DFT results

[GGA-PBEsol] 4H-SiC, point defect Ta(Si), 4H, Si(k) site, q = +1 (remark: from a small supercell, whose images affect the defect strongly): separation between the tantalum atom and each of its 3 nearest carbon atoms = 2.01 Å, harmonic tantalum–carbon stretch constant for the 3 closest carbon atoms = 17.5 eV/Å², distance between Ta and its 4th closest C neighbour = 2.03 Å, Ta–C stretching force constant for the 4th nearest C atom = 15.9 eV/Å²